DFT results

PET-OMAD-S (machine-learned potential) gives CuAgIn4Sn4 (Amm2, No. 38) (remark: doubtful: the cell and its end members may not have kept one structure) an energy relative to the composition-weighted average of AgIn2Sn2 and CuIn2Sn2 in their Fmm2 forms of 9.954 meV per atom.